Relaxed structures from a DFT study of Ta at the coincidence interface of Mo(110) with two sheets of graphene

They can include metastable forms and reference structures, such as a clean host or a free molecule. Learned potentials proposed many of the starting structures, and made any amorphous part.

A periodic cell (C88Mo95Ta), relaxed in r2SCAN+rVV10 with the first 60 atoms held:
184
Lattice="1.8149 10.2666 0 -9.9819 5.1333 0 1.5356 -0.8638 19.158" pbc="T T T"
C -5.473 10.73 13.515
C -4.086 11.024 13.556
C -4.894 8.398 13.664
C -3.52 8.694 13.7
C -5.863 9.403 13.68
C -3.122 10.023 13.72
C -6.438 11.729 13.681
C -6.036 13.057 13.738
C -4.665 13.352 13.743
C -3.699 12.345 13.768
C -5.284 7.086 13.942
C -6.088 4.4 14.004
C 2.191 6.304 14.019
C -2.564 7.698 13.98
C -7.204 9.109 14.049
C -6.99 14.052 14.034
C -4.173 2.376 14.132
C -4.732 4.732 14.127
C -8.411 5.111 14.133
C -7.046 5.419 14.098
C -4.325 6.07 14.054
C -2.96 6.374 14.087
C -6.639 6.76 14.107
C -1.772 10.313 14.091
C 1.794 4.966 14.169
C 1.209 7.289 14.19
C -7.604 7.77 14.231
C -1.184 7.99 14.183
C 1.611 8.627 14.218
C -0.783 9.33 14.216
C 0.599 0.989 14.321
C -1.795 1.696 14.327
C 0.995 2.318 14.279
C -3.769 3.719 14.279
C -2.386 4.034 14.284
C 0.403 4.657 14.289
C -1.989 5.363 14.285
C -0.193 6.996 14.263
C 0.618 9.624 14.3
C -1.373 11.651 14.26
C -0.797 0.695 14.408
C -1.396 3.029 14.396
C 0.005 3.324 14.389
C -0.593 5.658 14.356
Mo -6.158 7.075 16.447
Mo 1.085 1.962 16.542
Mo -7.962 4.524 16.469
Mo -5.227 4.489 16.457
Mo -2.489 4.467 16.54
Mo -3.43 7.044 16.461
Mo 2.043 7.047 16.482
Mo -0.707 7.073 16.534
Mo -7.042 9.609 16.457
Mo -4.327 9.641 16.536
Mo -1.64 9.649 16.503
Mo 1.114 9.608 16.546
Mo -5.235 12.199 16.531
Mo -2.529 12.222 16.48
Mo -1.604 1.899 16.568
Mo 0.206 4.518 16.552
Mo -3.145 2.801 1.749
Mo -0.415 2.796 1.742
Mo -9.492 5.362 1.734
Mo -6.777 5.37 1.73
Mo -4.058 5.371 1.742
Mo -1.32 5.366 1.748
Mo -7.679 7.93 1.732
Mo -4.962 7.937 1.736
Mo -2.229 7.926 1.749
Mo 0.491 7.933 1.745
Mo -8.584 10.5 1.74
Mo -5.869 10.498 1.732
Mo -3.142 10.494 1.743
Mo -0.424 10.5 1.747
Mo -6.771 13.065 1.732
Mo -4.055 13.066 1.736
Mo -1.326 1.519 3.972
Mo -7.677 4.084 3.959
Mo -4.955 4.088 3.959
Mo -2.234 4.086 3.972
Mo 0.487 4.088 3.969
Mo -3.134 6.643 3.972
Mo -0.418 6.648 3.981
Mo -8.582 6.659 3.952
Mo -5.866 6.658 3.959
Mo -6.776 9.222 3.962
Mo -4.044 9.216 3.961
Mo -1.321 9.21 3.974
Mo 1.389 9.212 3.954
Mo -7.685 11.786 3.966
Mo -4.95 11.783 3.953
Mo -2.231 11.787 3.964
Mo -5.864 10.508 6.146
Ta 0.491 0.228 6.203
Mo -3.136 2.821 6.201
Mo -0.429 2.809 6.214
Mo -6.758 5.369 6.188
Mo -4.057 5.375 6.19
Mo -1.337 5.359 6.232
Mo 1.375 5.364 6.202
Mo -7.699 7.93 6.193
Mo -4.95 7.935 6.158
Mo -2.23 7.925 6.215
Mo 0.491 7.933 6.237
Mo -3.111 10.512 6.177
Mo -0.416 10.502 6.21
Mo -6.768 13.057 6.169
Mo -4.027 13.082 6.177
Mo -1.334 1.52 8.329
Mo -5.862 6.65 8.332
Mo -6.755 9.203 8.316
Mo -4.07 9.258 8.311
Mo -7.647 11.753 8.347
Mo -4.945 11.827 8.302
Mo -7.678 4.113 8.358
Mo -4.93 4.077 8.364
Mo -2.23 4.078 8.353
Mo 0.489 4.109 8.423
Mo -0.419 6.634 8.431
Mo -8.596 6.685 8.421
Mo -3.143 6.67 8.397
Mo -1.341 9.217 8.401
Mo 1.377 9.171 8.431
Mo -2.209 11.765 8.381
C -5.07 10.652 10.436
C -5.874 8.024 10.474
C -4.474 8.32 10.522
C -4.076 9.648 10.541
C -2.686 9.966 10.545
C -6.473 10.359 10.466
C -4.67 11.985 10.53
C -5.668 12.988 10.502
C -7.083 4.059 10.609
C -5.278 5.691 10.633
C -6.273 6.688 10.595
C -6.871 9.026 10.565
C -7.458 11.366 10.606
C -3.275 12.295 10.618
C -7.062 12.697 10.604
C -5.68 4.351 10.651
C 1.146 5.914 10.651
C -7.669 6.391 10.738
C -3.496 7.309 10.69
C -2.125 7.615 10.707
C -8.259 8.712 10.694
C -1.718 8.959 10.701
C -2.284 11.308 10.729
C -4.691 3.366 10.776
C 0.743 4.573 10.809
C -8.069 5.053 10.764
C -3.89 5.984 10.784
C 0.187 6.93 10.775
C 1.958 8.572 10.849
C 1.331 2.244 10.896
C -1.17 6.597 10.863
C 0.595 8.266 10.865
C -0.365 9.284 10.915
C 2.358 9.893 11.001
C -3.335 3.658 11.116
C -2.934 4.985 11.082
C -1.566 5.285 11.134
C -0.945 11.6 11.129
C -0.599 4.278 11.162
C 0.021 10.596 11.201
C -0.415 0.62 11.262
C -0.017 1.953 11.256
C -2.374 2.659 11.316
C -0.988 2.955 11.367
Mo -6.162 3.217 18.648
Mo -7.049 5.78 18.643
Mo -4.331 5.792 18.639
Mo -5.222 8.355 18.641
Mo 0.213 0.649 18.709
Mo -3.447 3.213 18.681
Mo -0.699 3.218 18.721
Mo 2.049 3.225 18.675
Mo -1.608 5.786 18.701
Mo 1.134 5.792 18.676
Mo -2.511 8.339 18.672
Mo 0.207 8.345 18.684
Mo 2.924 8.355 18.674
Mo -6.142 10.931 18.653
Mo -3.433 10.904 18.663
Mo -0.722 10.904 18.688

A periodic cell (C88Mo95Ta), relaxed in r2SCAN+rVV10 with the first 60 atoms held:
184
Lattice="1.8149 10.2666 0 -9.9819 5.1333 0 1.5356 -0.8638 19.158" pbc="T T T"
C -5.473 10.73 13.515
C -4.086 11.024 13.556
C -4.894 8.398 13.664
C -3.52 8.694 13.7
C -5.863 9.403 13.68
C -3.122 10.023 13.72
C -6.438 11.729 13.681
C -6.036 13.057 13.738
C -4.665 13.352 13.743
C -3.699 12.345 13.768
C -5.284 7.086 13.942
C -6.088 4.4 14.004
C 2.191 6.304 14.019
C -2.564 7.698 13.98
C -7.204 9.109 14.049
C -6.99 14.052 14.034
C -4.173 2.376 14.132
C -4.732 4.732 14.127
C -8.411 5.111 14.133
C -7.046 5.419 14.098
C -4.325 6.07 14.054
C -2.96 6.374 14.087
C -6.639 6.76 14.107
C -1.772 10.313 14.091
C 1.794 4.966 14.169
C 1.209 7.289 14.19
C -7.604 7.77 14.231
C -1.184 7.99 14.183
C 1.611 8.627 14.218
C -0.783 9.33 14.216
C 0.599 0.989 14.321
C -1.795 1.696 14.327
C 0.995 2.318 14.279
C -3.769 3.719 14.279
C -2.386 4.034 14.284
C 0.403 4.657 14.289
C -1.989 5.363 14.285
C -0.193 6.996 14.263
C 0.618 9.624 14.3
C -1.373 11.651 14.26
C -0.797 0.695 14.408
C -1.396 3.029 14.396
C 0.005 3.324 14.389
C -0.593 5.658 14.356
Mo -6.158 7.075 16.447
Mo 1.085 1.962 16.542
Mo -7.962 4.524 16.469
Mo -5.227 4.489 16.457
Mo -2.489 4.467 16.54
Mo -3.43 7.044 16.461
Mo 2.043 7.047 16.482
Mo -0.707 7.073 16.534
Mo -7.042 9.609 16.457
Mo -4.327 9.641 16.536
Mo -1.64 9.649 16.503
Mo 1.114 9.608 16.546
Mo -5.235 12.199 16.531
Mo -2.529 12.222 16.48
Mo -1.604 1.899 16.568
Mo 0.206 4.518 16.552
Mo -3.148 2.802 1.749
Mo -0.413 2.796 1.739
Mo -9.489 5.361 1.737
Mo -6.779 5.371 1.729
Mo -4.058 5.372 1.741
Mo -1.324 5.367 1.748
Mo -7.677 7.93 1.728
Mo -4.964 7.938 1.734
Mo -2.231 7.928 1.748
Mo 0.49 7.933 1.745
Mo -8.585 10.5 1.74
Mo -5.87 10.5 1.733
Mo -3.143 10.495 1.745
Mo -6.774 13.066 1.733
Mo -4.056 13.067 1.737
Mo -0.422 10.5 1.75
Mo -1.332 1.509 3.958
Mo -7.674 4.085 3.959
Mo -4.96 4.093 3.958
Mo -2.233 4.087 3.971
Mo 0.492 4.092 3.956
Mo -8.587 6.65 3.963
Mo -3.142 6.649 3.969
Mo -5.868 6.655 3.956
Mo -0.419 6.655 3.978
Mo -6.776 9.222 3.959
Mo -4.043 9.212 3.963
Mo -1.321 9.209 3.978
Mo 1.393 9.219 3.969
Mo -7.684 11.793 3.969
Mo -4.957 11.789 3.956
Mo -2.234 11.784 3.967
Mo -5.862 10.509 6.144
Mo 0.5 0.214 6.204
Mo -3.148 2.818 6.2
Ta -0.425 2.794 6.207
Mo -6.772 5.37 6.187
Mo -4.058 5.379 6.189
Mo -1.344 5.386 6.227
Mo 1.375 5.371 6.202
Mo -7.68 7.928 6.191
Mo -4.96 7.934 6.16
Mo -2.228 7.924 6.221
Mo 0.49 7.942 6.234
Mo -3.122 10.51 6.176
Mo -0.4 10.5 6.217
Mo -6.775 13.081 6.168
Mo -4.028 13.087 6.178
Mo -2.234 4.08 8.345
Mo -5.865 6.647 8.335
Mo -6.761 9.207 8.318
Mo -4.075 9.255 8.313
Mo -7.645 11.768 8.339
Mo -4.953 11.831 8.299
Mo -1.34 1.495 8.359
Mo -7.679 4.117 8.353
Mo -4.932 4.078 8.363
Mo 0.492 4.122 8.438
Mo -0.41 6.644 8.438
Mo -8.606 6.674 8.402
Mo -3.149 6.676 8.405
Mo -1.35 9.219 8.401
Mo 1.383 9.192 8.408
Mo -2.213 11.761 8.379
C -5.095 10.68 10.438
C -5.9 8.052 10.476
C -4.501 8.348 10.532
C -4.102 9.675 10.544
C -2.713 9.993 10.545
C -6.498 10.386 10.461
C -4.696 12.012 10.527
C -5.694 13.016 10.493
C -7.11 4.086 10.604
C -5.305 5.719 10.646
C 1.119 5.941 10.648
C -6.3 6.715 10.596
C -6.897 9.054 10.565
C -7.484 11.394 10.599
C -3.301 12.323 10.609
C -7.089 12.724 10.589
C -5.707 4.379 10.651
C -7.698 6.419 10.727
C -3.524 7.337 10.703
C -2.154 7.642 10.726
C -8.285 8.741 10.702
C -1.746 8.984 10.708
C -2.31 11.335 10.722
C -4.718 3.394 10.775
C 0.717 4.601 10.819
C -8.097 5.08 10.753
C -3.918 6.012 10.803
C 0.159 6.956 10.771
C 0.567 8.294 10.848
C 1.929 8.601 10.827
C 1.302 2.272 10.89
C -1.198 6.624 10.875
C -0.394 9.311 10.91
C 2.33 9.921 10.983
C -3.364 3.686 11.121
C -2.963 5.014 11.1
C -0.973 11.629 11.119
C -0.443 0.648 11.245
C -0.626 4.306 11.173
C -1.594 5.313 11.15
C -0.006 10.623 11.187
C -0.045 1.98 11.251
C -2.402 2.687 11.315
C -1.015 2.983 11.37
Mo -6.163 3.217 18.648
Mo -7.049 5.78 18.641
Mo -4.331 5.792 18.637
Mo -5.224 8.354 18.642
Mo 0.213 0.649 18.711
Mo -3.447 3.213 18.68
Mo -0.699 3.218 18.721
Mo 2.048 3.226 18.674
Mo -1.609 5.786 18.701
Mo 1.134 5.792 18.677
Mo -2.512 8.34 18.672
Mo 0.206 8.346 18.682
Mo 2.923 8.356 18.674
Mo -6.142 10.932 18.652
Mo -3.434 10.904 18.664
Mo -0.722 10.904 18.69

A periodic cell (C88Mo95Ta), relaxed in r2SCAN+rVV10 with the first 60 atoms held:
184
Lattice="1.8149 10.2666 0 -9.9819 5.1333 0 1.5356 -0.8638 19.158" pbc="T T T"
C -5.473 10.73 13.515
C -4.086 11.024 13.556
C -4.894 8.398 13.664
C -3.52 8.694 13.7
C -5.863 9.403 13.68
C -3.122 10.023 13.72
C -6.438 11.729 13.681
C -6.036 13.057 13.738
C -4.665 13.352 13.743
C -3.699 12.345 13.768
C -5.284 7.086 13.942
C -6.088 4.4 14.004
C 2.191 6.304 14.019
C -2.564 7.698 13.98
C -7.204 9.109 14.049
C -6.99 14.052 14.034
C -4.173 2.376 14.132
C -4.732 4.732 14.127
C -8.411 5.111 14.133
C -7.046 5.419 14.098
C -4.325 6.07 14.054
C -2.96 6.374 14.087
C -6.639 6.76 14.107
C -1.772 10.313 14.091
C 1.794 4.966 14.169
C 1.209 7.289 14.19
C -7.604 7.77 14.231
C -1.184 7.99 14.183
C 1.611 8.627 14.218
C -0.783 9.33 14.216
C 0.599 0.989 14.321
C -1.795 1.696 14.327
C 0.995 2.318 14.279
C -3.769 3.719 14.279
C -2.386 4.034 14.284
C 0.403 4.657 14.289
C -1.989 5.363 14.285
C -0.193 6.996 14.263
C 0.618 9.624 14.3
C -1.373 11.651 14.26
C -0.797 0.695 14.408
C -1.396 3.029 14.396
C 0.005 3.324 14.389
C -0.593 5.658 14.356
Mo -6.158 7.075 16.447
Mo 1.085 1.962 16.542
Mo -7.962 4.524 16.469
Mo -5.227 4.489 16.457
Mo -2.489 4.467 16.54
Mo -3.43 7.044 16.461
Mo 2.043 7.047 16.482
Mo -0.707 7.073 16.534
Mo -7.042 9.609 16.457
Mo -4.327 9.641 16.536
Mo -1.64 9.649 16.503
Mo 1.114 9.608 16.546
Mo -5.235 12.199 16.531
Mo -2.529 12.222 16.48
Mo -1.604 1.899 16.568
Mo 0.206 4.518 16.552
Mo -0.414 2.796 1.744
Mo -9.494 5.363 1.74
Mo -6.781 5.372 1.732
Mo -4.059 5.372 1.744
Mo -1.321 5.366 1.75
Mo -7.68 7.931 1.729
Mo -4.964 7.939 1.734
Mo -2.233 7.929 1.747
Mo 0.489 7.934 1.74
Mo -8.583 10.5 1.738
Mo -5.871 10.5 1.73
Mo -3.145 10.496 1.742
Mo -0.426 10.501 1.747
Mo -6.774 13.066 1.732
Mo -4.058 13.068 1.737
Mo -3.146 2.802 1.751
Mo -1.327 1.522 3.973
Mo -7.678 4.091 3.959
Mo -4.959 4.09 3.962
Mo -2.233 4.083 3.975
Mo 0.485 4.083 3.968
Mo -3.141 6.646 3.968
Mo -0.424 6.645 3.966
Mo -8.589 6.656 3.967
Mo -5.873 6.661 3.96
Mo -6.776 9.219 3.959
Mo -4.048 9.218 3.957
Mo -1.323 9.214 3.971
Mo 1.398 9.23 3.958
Mo -7.685 11.791 3.964
Mo -4.957 11.786 3.952
Mo -2.238 11.789 3.964
Mo -5.864 10.506 6.144
Mo 0.494 0.237 6.207
Mo -3.135 2.815 6.2
Mo -0.424 2.792 6.217
Mo 1.377 5.349 6.201
Mo -6.776 5.376 6.187
Mo -4.062 5.376 6.189
Mo -1.344 5.362 6.23
Mo -7.704 7.934 6.193
Mo -4.953 7.936 6.16
Mo -2.254 7.93 6.215
Ta 0.486 7.938 6.231
Mo -3.124 10.517 6.173
Mo -0.409 10.524 6.208
Mo -6.759 13.079 6.17
Mo -4.039 13.088 6.175
Mo -1.328 1.519 8.334
Mo -2.233 4.069 8.341
Mo -5.869 6.657 8.327
Mo -6.761 9.207 8.318
Mo -4.076 9.26 8.316
Mo -7.643 11.756 8.346
Mo -4.952 11.833 8.305
Mo -7.686 4.125 8.358
Mo -4.935 4.08 8.352
Mo 0.481 4.111 8.426
Mo -0.425 6.628 8.45
Mo -8.605 6.684 8.402
Mo -3.148 6.666 8.408
Mo -1.348 9.237 8.401
Mo 1.389 9.212 8.431
Mo -2.219 11.771 8.376
C -5.082 10.714 10.448
C -5.887 8.085 10.475
C -4.487 8.383 10.531
C -4.088 9.709 10.546
C -2.698 10.026 10.543
C -6.485 10.42 10.461
C -4.681 12.045 10.532
C -5.679 13.049 10.504
C -7.095 4.119 10.61
C -5.691 4.412 10.645
C -5.29 5.753 10.635
C -6.286 6.747 10.593
C -6.884 9.086 10.564
C -7.469 11.427 10.604
C -3.285 12.356 10.605
C -7.073 12.758 10.601
C 1.134 5.974 10.651
C -7.683 6.451 10.739
C -3.508 7.372 10.69
C -2.136 7.675 10.713
C -8.271 8.773 10.707
C -1.729 9.019 10.699
C -2.294 11.368 10.718
C -4.702 3.428 10.763
C 0.731 4.633 10.822
C -8.081 5.113 10.778
C -3.901 6.045 10.782
C 0.176 6.99 10.774
C 0.585 8.328 10.845
C 1.947 8.634 10.844
C 1.318 2.305 10.905
C -1.181 6.658 10.876
C -0.374 9.346 10.892
C 0.534 -0.313 11.014
C -2.77 1.396 11.113
C -3.346 3.72 11.107
C -2.945 5.048 11.087
C -0.61 4.34 11.182
C -1.578 5.348 11.155
C 0.012 10.658 11.181
C -0.424 0.682 11.264
C -0.027 2.014 11.268
C -2.386 2.72 11.309
C -0.999 3.017 11.376
Mo -6.164 3.217 18.649
Mo -7.05 5.781 18.641
Mo -4.332 5.792 18.638
Mo -5.224 8.355 18.641
Mo 0.213 0.649 18.711
Mo -3.447 3.214 18.681
Mo -0.7 3.218 18.721
Mo 2.047 3.227 18.674
Mo -1.609 5.786 18.701
Mo 1.134 5.793 18.677
Mo -2.512 8.339 18.671
Mo 0.205 8.347 18.683
Mo 2.923 8.356 18.674
Mo -6.143 10.931 18.652
Mo -3.434 10.905 18.663
Mo -0.723 10.905 18.688

A slab (C88Mo95Ta), relaxed in r2SCAN+rVV10 with the first 60 atoms held:
184
Lattice="1.8149 10.2666 0 -9.9819 5.1333 0 0 0 30.06" pbc="T T F"
C -5.473 10.73 9.573
C -4.086 11.024 9.614
C -4.894 8.398 9.722
C -5.863 9.403 9.737
C -6.438 11.729 9.739
C -3.52 8.694 9.757
C -3.122 10.023 9.778
C -3.699 12.345 9.825
C -6.036 13.057 9.795
C -4.665 13.352 9.801
C -5.284 7.086 10
C -2.564 7.698 10.038
C -6.088 4.4 10.061
C -4.325 6.07 10.112
C -2.96 6.374 10.145
C -7.204 9.109 10.107
C -1.772 10.313 10.148
C -7.791 11.437 10.077
C -6.99 14.052 10.092
C -4.173 2.376 10.19
C -4.732 4.732 10.185
C -8.411 5.111 10.191
C -7.046 5.419 10.156
C -6.639 6.76 10.165
C 1.209 7.289 10.248
C -1.184 7.99 10.241
C -8.188 10.099 10.226
C -3.769 3.719 10.337
C -2.386 4.034 10.342
C 0.403 4.657 10.347
C -1.989 5.363 10.343
C -0.193 6.996 10.321
C -8.987 7.451 10.337
C -7.604 7.77 10.289
C -0.783 9.33 10.274
C -1.373 11.651 10.318
C -8.371 13.76 10.276
C -1.795 1.696 10.385
C 0.005 3.324 10.447
C -0.593 5.658 10.414
C -9.383 6.122 10.379
C 0.618 9.624 10.358
C -0.797 0.695 10.466
C -1.396 3.029 10.454
Mo -7.962 4.524 12.526
Mo -5.227 4.489 12.514
Mo -3.43 7.044 12.519
Mo -6.158 7.075 12.505
Mo -7.042 9.609 12.515
Mo -7.939 12.18 12.54
Mo -2.529 12.222 12.537
Mo -1.604 1.899 12.626
Mo -2.489 4.467 12.597
Mo 0.206 4.518 12.61
Mo -8.897 7.095 12.6
Mo -0.707 7.073 12.592
Mo -4.327 9.641 12.594
Mo -1.64 9.649 12.56
Mo 1.114 9.608 12.603
Mo -5.235 12.199 12.588
C -4.317 9.632 6.503
C -5.298 10.639 6.48
C -4.894 11.97 6.527
C -4.719 8.304 6.6
C -1.965 8.934 6.641
C -2.942 9.94 6.56
C -6.672 10.331 6.558
C -7.65 11.338 6.616
C -2.541 11.269 6.644
C -3.521 12.275 6.628
C -7.248 12.668 6.622
C -5.873 12.975 6.605
C -7.288 4.033 6.737
C 0.962 5.899 6.744
C -3.741 7.3 6.702
C -2.368 7.605 6.698
C -6.092 8 6.692
C 0.385 8.234 6.728
C -7.072 9.006 6.684
C -0.594 9.241 6.727
C -8.224 13.673 6.728
C -4.938 3.332 6.775
C -5.916 4.338 6.79
C -8.265 5.037 6.84
C -5.514 5.668 6.828
C -4.142 5.976 6.825
C -1.39 6.601 6.798
C -6.491 6.675 6.815
C -0.017 6.905 6.751
C -8.439 8.702 6.849
C -0.194 10.567 6.826
C -1.175 11.572 6.815
C -7.823 14.999 6.835
C -0.636 0.604 6.915
C -2.589 2.632 6.935
C -3.568 3.638 6.901
C 0.562 4.574 6.865
C -3.165 4.969 6.911
C -1.791 5.275 6.911
C -7.863 6.367 6.889
C -8.84 7.374 6.94
C -0.233 1.933 6.988
C -1.214 2.939 7.002
C -0.811 4.269 6.963
Mo -6.163 3.215 14.707
Mo -3.448 3.211 14.74
Mo -7.05 5.777 14.701
Mo -4.332 5.79 14.696
Mo -2.512 8.337 14.732
Mo 0.204 8.344 14.74
Mo -7.935 8.355 14.729
Mo -5.224 8.352 14.702
Mo -8.848 10.924 14.735
Mo -6.142 10.929 14.714
Mo -3.436 10.902 14.724
Mo -0.723 10.904 14.747
Mo -7.059 13.487 14.734
Mo -0.7 3.216 14.781
Mo -9.771 5.78 14.767
Mo -1.611 5.782 14.759
Mo -1.618 1.93 16.97
Mo -7.956 4.495 16.959
Mo -5.247 4.502 16.956
Mo -2.526 4.504 16.962
Mo 0.212 4.496 16.967
Mo -8.859 7.06 16.966
Mo -6.14 7.064 16.951
Mo -3.431 7.068 16.954
Mo -0.696 7.061 16.971
Mo -7.048 9.632 16.963
Mo -4.333 9.634 16.95
Mo -1.615 9.628 16.966
Mo 1.109 9.633 16.972
Mo -7.958 12.2 16.966
Mo -5.239 12.198 16.956
Mo -2.524 12.201 16.963
Mo -6.148 3.216 19.191
Mo -3.43 3.215 19.19
Mo -0.7 3.217 19.19
Mo -9.778 5.781 19.19
Mo -7.055 5.779 19.196
Mo -4.334 5.781 19.189
Mo -1.61 5.782 19.188
Mo -7.957 8.348 19.19
Mo -5.24 8.344 19.191
Mo -2.519 8.349 19.186
Mo 0.204 8.349 19.196
Mo -8.864 10.917 19.201
Mo -6.141 10.914 19.189
Mo -3.43 10.915 19.192
Mo -0.704 10.915 19.198
Mo -7.052 13.48 19.188
Mo -1.614 1.929 21.42
Mo -7.958 4.505 21.419
Mo -5.237 4.499 21.423
Mo -2.518 4.496 21.421
Mo 0.204 4.493 21.421
Mo -8.869 7.067 21.424
Mo -6.144 7.07 21.42
Mo -3.425 7.064 21.42
Mo -0.706 7.065 21.425
Mo -7.053 9.628 21.423
Mo -4.328 9.633 21.418
Mo -1.612 9.634 21.423
Mo 1.122 9.623 21.44
Mo -7.965 12.192 21.42
Mo -5.249 12.206 21.437
Mo -2.518 12.199 21.422
Mo -3.422 3.217 23.549
Mo -0.698 3.219 23.55
Mo -6.116 3.216 23.562
Mo -9.784 5.809 23.558
Mo -7.063 5.776 23.558
Mo -4.326 5.788 23.552
Mo -1.615 5.776 23.55
Mo -7.961 8.347 23.556
Mo -5.243 8.342 23.551
Mo -2.523 8.348 23.551
Mo 0.173 8.347 23.56
Mo -8.862 10.918 23.557
Mo -6.138 10.886 23.558
Mo -3.417 10.911 23.556
Mo -0.713 10.92 23.555
Ta -7.053 13.481 23.661

A slab (C88Mo95Ta), relaxed in r2SCAN+rVV10 with the first 60 atoms held:
184
Lattice="1.8149 10.2666 0 -9.9819 5.1333 0 0 0 30.06" pbc="T T F"
C -5.473 10.73 9.573
C -4.086 11.024 9.614
C -4.894 8.398 9.722
C -5.863 9.403 9.737
C -6.438 11.729 9.739
C -3.52 8.694 9.757
C -3.122 10.023 9.778
C -3.699 12.345 9.825
C -6.036 13.057 9.795
C -4.665 13.352 9.801
C -5.284 7.086 10
C -2.564 7.698 10.038
C -6.088 4.4 10.061
C -4.325 6.07 10.112
C -2.96 6.374 10.145
C -7.204 9.109 10.107
C -1.772 10.313 10.148
C -7.791 11.437 10.077
C -6.99 14.052 10.092
C -4.173 2.376 10.19
C -4.732 4.732 10.185
C -8.411 5.111 10.191
C -7.046 5.419 10.156
C -6.639 6.76 10.165
C 1.209 7.289 10.248
C -1.184 7.99 10.241
C -8.188 10.099 10.226
C -3.769 3.719 10.337
C -2.386 4.034 10.342
C 0.403 4.657 10.347
C -1.989 5.363 10.343
C -0.193 6.996 10.321
C -8.987 7.451 10.337
C -7.604 7.77 10.289
C -0.783 9.33 10.274
C -1.373 11.651 10.318
C -8.371 13.76 10.276
C -1.795 1.696 10.385
C 0.005 3.324 10.447
C -0.593 5.658 10.414
C -9.383 6.122 10.379
C 0.618 9.624 10.358
C -0.797 0.695 10.466
C -1.396 3.029 10.454
Mo -7.962 4.524 12.526
Mo -5.227 4.489 12.514
Mo -3.43 7.044 12.519
Mo -6.158 7.075 12.505
Mo -7.042 9.609 12.515
Mo -7.939 12.18 12.54
Mo -2.529 12.222 12.537
Mo -1.604 1.899 12.626
Mo -2.489 4.467 12.597
Mo 0.206 4.518 12.61
Mo -8.897 7.095 12.6
Mo -0.707 7.073 12.592
Mo -4.327 9.641 12.594
Mo -1.64 9.649 12.56
Mo 1.114 9.608 12.603
Mo -5.235 12.199 12.588
C -4.35 9.564 6.51
C -5.33 10.571 6.485
C -4.927 11.903 6.517
C -4.752 8.237 6.618
C -1.998 8.866 6.643
C -2.974 9.872 6.555
C -6.704 10.264 6.578
C -2.573 11.202 6.627
C -7.682 11.27 6.634
C -3.553 12.208 6.61
C -7.28 12.601 6.623
C -5.906 12.908 6.595
C -7.321 3.966 6.724
C -3.773 7.233 6.721
C -2.4 7.538 6.714
C -6.124 7.933 6.714
C 0.352 8.166 6.733
C -7.104 8.939 6.711
C -0.626 9.173 6.723
C -8.256 13.605 6.725
C -4.97 3.265 6.76
C -5.948 4.271 6.78
C -8.297 4.97 6.832
C -5.547 5.6 6.834
C 0.93 5.832 6.771
C -4.174 5.908 6.839
C -1.423 6.534 6.82
C -6.524 6.608 6.829
C -0.049 6.838 6.771
C -0.226 10.5 6.813
C -1.207 11.506 6.799
C -7.856 14.932 6.826
C -0.668 0.537 6.906
C -2.622 2.564 6.928
C -3.601 3.571 6.896
C 0.53 4.507 6.894
C -3.198 4.902 6.921
C -1.824 5.208 6.933
C -7.896 6.299 6.895
C -8.471 8.634 6.875
C -0.266 1.865 6.99
C -1.247 2.871 7.008
C -0.843 4.202 6.984
C -8.873 7.306 6.953
Mo -6.163 3.215 14.707
Mo -3.447 3.211 14.74
Mo -7.05 5.778 14.701
Mo -4.332 5.789 14.697
Mo -2.513 8.336 14.732
Mo 0.203 8.344 14.74
Mo -7.936 8.355 14.732
Mo -5.224 8.352 14.701
Mo -8.848 10.924 14.734
Mo -6.143 10.929 14.715
Mo -3.435 10.903 14.725
Mo -0.724 10.904 14.747
Mo -7.059 13.487 14.735
Mo -0.7 3.216 14.781
Mo -9.772 5.779 14.767
Mo -1.61 5.782 14.76
Mo -1.616 1.932 16.974
Mo -7.956 4.494 16.959
Mo -5.245 4.502 16.956
Mo -2.526 4.503 16.963
Mo 0.211 4.499 16.969
Mo -8.859 7.062 16.965
Mo -6.138 7.061 16.953
Mo -3.43 7.068 16.954
Mo -0.699 7.062 16.968
Mo -7.048 9.631 16.957
Mo -4.333 9.63 16.952
Mo -1.615 9.628 16.967
Mo 1.109 9.633 16.972
Mo -7.96 12.201 16.963
Mo -5.238 12.197 16.957
Mo -2.525 12.2 16.966
Mo -6.147 3.22 19.195
Mo -3.429 3.218 19.197
Mo -0.706 3.213 19.191
Mo -9.778 5.778 19.194
Mo -7.053 5.779 19.192
Mo -4.329 5.78 19.193
Mo -1.613 5.783 19.19
Mo -7.964 8.339 19.178
Mo -5.233 8.343 19.189
Mo -2.518 8.347 19.189
Mo 0.2 8.349 19.198
Mo -8.871 10.917 19.195
Mo -6.138 10.922 19.176
Mo -3.424 10.918 19.192
Mo -0.706 10.913 19.201
Mo -7.053 13.483 19.191
Mo -1.612 1.928 21.429
Mo -7.962 4.5 21.429
Mo -5.241 4.505 21.43
Mo -2.514 4.498 21.433
Mo 0.186 4.496 21.43
Mo -6.142 7.048 21.428
Mo -8.872 7.061 21.432
Mo -3.421 7.062 21.432
Mo -0.707 7.067 21.434
Ta -7.053 9.63 21.42
Mo -4.313 9.633 21.428
Mo -1.614 9.632 21.433
Mo 1.113 9.624 21.432
Mo -7.966 12.214 21.43
Mo -5.237 12.204 21.43
Mo -2.516 12.203 21.429
Mo -6.145 3.224 23.561
Mo -3.423 3.221 23.557
Mo -0.702 3.209 23.563
Mo -9.781 5.774 23.559
Mo -7.058 5.781 23.564
Mo -4.323 5.786 23.566
Mo -1.611 5.784 23.569
Mo -7.976 8.33 23.59
Mo -2.518 8.348 23.57
Mo 0.198 8.345 23.565
Mo -5.242 8.353 23.561
Mo -8.865 10.908 23.559
Mo -6.131 10.931 23.591
Mo -3.427 10.921 23.562
Mo -0.705 10.911 23.557
Mo -7.051 13.479 23.564
